Ge at the Σ17 (410)[001] symmetric tilt grain boundary in fcc Cu, substituting on the most compressed Cu site, one solute atom per 0.79 nm² by r2SCAN (remark: this method missed its lab check) -> dopant or impurity segregation energy, bulk Cu substitutional site as zero (negative if trapped) -0.18 eV